r2SCAN + Boltzmann transport with a constant mean free path run on BaRu2P2 (I4/mmm), r2SCAN structure (remark: this method missed its lab check) finished: 295 K Hall concentration (unsigned, from the mean Hall coefficient) = 2.81 ×10²² cm⁻³, 295 K Hall mobility per nm of MFP = 0.944 cm2/V·s
LAK + Boltzmann transport with a constant mean free path run on antiperovskite Sc3InN (Pm-3m), r2SCAN structure (remark: the same calculation in r2SCAN missed its lab check) finished: 295 K Hall concentration (unsigned, from the mean Hall coefficient) = 1.54 ×10²² cm⁻³, 295 K Hall mobility per nm of MFP = 2.08 cm2/V·s
r2SCAN+SOC + Boltzmann transport with a constant mean free path run on tetragonal lanthanum nickel silicide (LaNiSi) (#109), DFT-r2SCAN optimised crystal structure (remark: the same calculation in r2SCAN missed its lab check) finished: 295 K Hall concentration (unsigned, from the mean Hall coefficient) = 3.20 ×10²² cm⁻³, 295 K Hall mobility per nm of MFP = 0.942 cm2/V·s
r2SCAN + Boltzmann transport with a constant mean free path run on antiperovskite Sc3SnC, DFT-r2SCAN optimised crystal structure (remark: this method missed its lab check) finished: 295 K Hall concentration (unsigned, from the mean Hall coefficient) = 1.61 ×10²² cm⁻³, 295 K Hall mobility per nm of MFP = 1.96 cm2/V·s
PBEsol + Boltzmann transport with a constant mean free path run on orthorhombic lanthanum ruthenium boride (La3Ru8B6) (#69), relaxed using the r2SCAN functional, a the shortest axis and c the longest (remark: the same calculation in r2SCAN missed its lab check) finished: 295 K Hall concentration (unsigned, from the mean Hall coefficient) = 7.82 ×10²² cm⁻³, 295 K Hall mobility per nm of MFP = 0.518 cm2/V·s
PBEsol + Boltzmann transport with a constant mean free path run on hexagonal zirconium tin phosphide (Zr5Sn3P) (#193), DFT-r2SCAN optimised crystal structure (remark: the same calculation in r2SCAN missed its lab check) finished: 295 K Hall concentration (unsigned, from the mean Hall coefficient) = 0.918 ×10²² cm⁻³, 295 K Hall mobility per nm of MFP = 2.72 cm2/V·s
r2SCAN + Boltzmann transport with a constant mean free path run on rhombohedral germanium triphosphide (GeP3) (#166), DFT-r2SCAN optimised crystal structure (remark: this method missed its lab check) finished: 295 K Hall concentration (unsigned, from the mean Hall coefficient) = 2.81 ×10²² cm⁻³, 295 K Hall mobility per nm of MFP = 1.01 cm2/V·s
PBEsol + Boltzmann transport with a constant mean free path run on hexagonal intermetallic YPdTl (#189), DFT-r2SCAN optimised crystal structure (remark: the same calculation in r2SCAN missed its lab check; so anisotropic that a polycrystal's value can lie far from the mean) finished: 295 K Hall concentration (unsigned, from the mean Hall coefficient) = 4.39 ×10²² cm⁻³, 295 K Hall mobility per nm of MFP = 0.827 cm2/V·s
PBEsol + Boltzmann transport with a constant mean free path run on tetragonal lanthanum ruthenium germanide (LaRu2Ge2) (#139), DFT-r2SCAN optimised crystal structure (remark: the same calculation in r2SCAN missed its lab check; so anisotropic that a polycrystal's value can lie far from the mean) finished: 295 K Hall concentration (unsigned, from the mean Hall coefficient) = 2.30 ×10²² cm⁻³, 295 K Hall mobility per nm of MFP = 1.58 cm2/V·s
PBEsol + Boltzmann transport with a constant mean free path run on LaCuAl3 (I4mm), r2SCAN structure (remark: the same calculation in r2SCAN missed its lab check) finished: 295 K Hall concentration (unsigned, from the mean Hall coefficient) = 1.46 ×10²² cm⁻³, 295 K Hall mobility per nm of MFP = 2.11 cm2/V·s
r2SCAN + Boltzmann transport with a constant mean free path run on fcc calcium, DFT-r2SCAN optimised crystal structure (remark: this method missed its lab check; the bands' parts of the mean Hall coefficient nearly cancel, so unequal scattering could change even its sign) finished: 295 K Hall concentration (unsigned, from the mean Hall coefficient) = 21.3 ×10²² cm⁻³, 295 K Hall mobility per nm of MFP = 0.230 cm2/V·s
PBEsol + Boltzmann transport with a constant mean free path run on antiperovskite Ni3InN, DFT-r2SCAN optimised crystal structure (remark: the same calculation in r2SCAN missed its lab check) finished: 295 K Hall concentration (unsigned, from the mean Hall coefficient) = 1.00 ×10²² cm⁻³, 295 K Hall mobility per nm of MFP = 3.13 cm2/V·s
r2SCAN+SOC + Boltzmann transport with a constant mean free path run on ZrAl3-type Pd3In (#139), DFT-r2SCAN optimised crystal structure (remark: the same calculation in r2SCAN missed its lab check) finished: 295 K Hall concentration (unsigned, from the mean Hall coefficient) = 0.574 ×10²² cm⁻³, 295 K Hall mobility per nm of MFP = 3.50 cm2/V·s
PBEsol + Boltzmann transport with a constant mean free path run on orthorhombic intermetallic La3Sn7 (#65), r²SCAN geometry, a < c < b setting (remark: the same calculation in r2SCAN missed its lab check) finished: 295 K Hall concentration (unsigned, from the mean Hall coefficient) = 3.31 ×10²² cm⁻³, 295 K Hall mobility per nm of MFP = 0.788 cm2/V·s
r2SCAN+SOC + Boltzmann transport with a constant mean free path run on orthorhombic intermetallic CaAg (#63), r²SCAN geometry, a < c < b setting (remark: the same calculation in r2SCAN missed its lab check) finished: 295 K Hall concentration (unsigned, from the mean Hall coefficient) = 13.0 ×10²² cm⁻³, 295 K Hall mobility per nm of MFP = 0.349 cm2/V·s
r2SCAN+SOC + Boltzmann transport with a constant mean free path run on C15 YRh2, DFT-r2SCAN optimised crystal structure (remark: the same calculation in r2SCAN missed its lab check) finished: 295 K Hall concentration (unsigned, from the mean Hall coefficient) = 2.67 ×10²² cm⁻³, 295 K Hall mobility per nm of MFP = 1.39 cm2/V·s
HSE06 + Boltzmann transport with a constant mean free path run on hexagonal intermetallic Zr5ZnSn3 (#193), DFT-r2SCAN optimised crystal structure (remark: the same calculation in r2SCAN missed its lab check; so anisotropic that a polycrystal's value can lie far from the mean) finished: 295 K Hall concentration (unsigned, from the mean Hall coefficient) = 4.45 ×10²² cm⁻³, 295 K Hall mobility per nm of MFP = 0.630 cm2/V·s
PBEsol + Boltzmann transport with a constant mean free path run on monoclinic La4Si4I3 (#12), r2SCAN-optimized geometry with lattice parameters b < c < a (remark: the same calculation in r2SCAN missed its lab check; without dispersion, so weakly bound layers or chains may lie too far apart; may not be converged; so anisotropic that a polycrystal's value can lie far from the mean) finished: 295 K Hall concentration (unsigned, from the mean Hall coefficient) = 0.378 ×10²² cm⁻³, 295 K Hall mobility per nm of MFP = 2.29 cm2/V·s
PBEsol + Boltzmann transport with a constant mean free path run on antiperovskite La3AlC, DFT-r2SCAN optimised crystal structure (remark: the same calculation in r2SCAN missed its lab check) finished: 295 K Hall concentration (unsigned, from the mean Hall coefficient) = 5.45 ×10²² cm⁻³, 295 K Hall mobility per nm of MFP = 0.504 cm2/V·s
PBEsol + Boltzmann transport with a constant mean free path run on tetragonal intermetallic SrPdSn3 (#107), DFT-r2SCAN optimised crystal structure (remark: the same calculation in r2SCAN missed its lab check) finished: 295 K Hall concentration (unsigned, from the mean Hall coefficient) = 11.2 ×10²² cm⁻³, 295 K Hall mobility per nm of MFP = 0.302 cm2/V·s
HSE06 + Boltzmann transport with a constant mean free path run on orthorhombic hafnium osmium silicide (HfOsSi) (#46), after r2SCAN structural relaxation, unit cell with c < a < b (remark: the same calculation in r2SCAN missed its lab check; so anisotropic that a polycrystal's value can lie far from the mean) finished: 295 K Hall concentration (unsigned, from the mean Hall coefficient) = 1.22 ×10²² cm⁻³, 295 K Hall mobility per nm of MFP = 1.39 cm2/V·s
r2SCAN + Boltzmann transport with a constant mean free path run on purple gold (AuAl2), DFT-r2SCAN optimised crystal structure (remark: this method missed its lab check) finished: 295 K Hall concentration (unsigned, from the mean Hall coefficient) = 3.19 ×10²² cm⁻³, 295 K Hall mobility per nm of MFP = 1.92 cm2/V·s
r2SCAN + Boltzmann transport with a constant mean free path run on tetragonal intermetallic Zr2Rh (#140), DFT-r2SCAN optimised crystal structure (remark: this method missed its lab check; the lattice has imaginary phonons at 295 K in one or more functionals; the bands' parts of the mean Hall coefficient nearly cancel, so unequal scattering could change even its sign) finished: 295 K Hall concentration (unsigned, from the mean Hall coefficient) = 17.9 ×10²² cm⁻³, 295 K Hall mobility per nm of MFP = 0.322 cm2/V·s
LAK + Boltzmann transport with a constant mean free path run on A15 Nb3Te, DFT-r2SCAN optimised crystal structure (remark: the same calculation in r2SCAN missed its lab check) finished: 295 K Hall concentration (unsigned, from the mean Hall coefficient) = 1.99 ×10²² cm⁻³, 295 K Hall mobility per nm of MFP = 2.35 cm2/V·s